Computed values

DFT (LDA) run on SrPdNiSb2 [P4/nmm], (100) surface, 9.0 Å film (remark: doubtful: it includes the strain energy of another functional's geometry) finished: surface energy per unit area = 0.97 J m⁻²
DFT-r2SCAN run on BaVF6 [R-3m], (11-20) surface, 11.1 Å thin film finished: surface energy per unit area = 0.24 J m⁻²
AM05 run on Nb6FeSn2 [P31m], Sb substituting for Sn, 1 in 6 finished: DOS within ~0.4 eV of E_F = 0.787 states/eV per atom
DFT-r2SCAN run on Ag2CdSnS2Se2 [C2], Br atom occupying a Se lattice site (Br(Se)), 1 of 8 replaced finished: unit-cell edge length a = 13.53 Å, lattice parameter b = 5.865 Å, cell length c = 5.899 Å, ⟨d⟩ from the doped site to its 4 NNs = 2.909 Å, lattice volume change on a per-atom basis = 1.216 %
DFT (LDA) run on Sn5SSe4 [C2/m], (100) surface, 12.1 Å thin film (remark: doubtful: the cells may differ in a second way, such as a distortion that only some of them made, so their differences needn't come from the stated change) finished: E_vac − E_CBM = 4.32 eV
DFT-r2SCAN run on BaBi2O6 [P-31m], (10-11) surface, 3.7 Å thin film finished: VBM depth below vacuum = 6.70 eV
DFT-r2SCAN run on Sr3IrO6 [C2/m] finished: highest spin magnetic moment among all atomic sites = 1.665 μB
r2SCAN+rVV10+SOC run on LuAuAl [P31m], Y substituting for Lu, 1 in 9 (remark: doubtful: it includes the strain energy of another functional's geometry) finished: substitutional energy = -0.04 eV